DFT results

Crystal; Symmetry; Functional; Result
Li2SiTe3; Imm2; HSE06; formation energy -0.62 eV/atom
MgSnN2; Cm; r²SCAN; volume 14.0 Å³/atom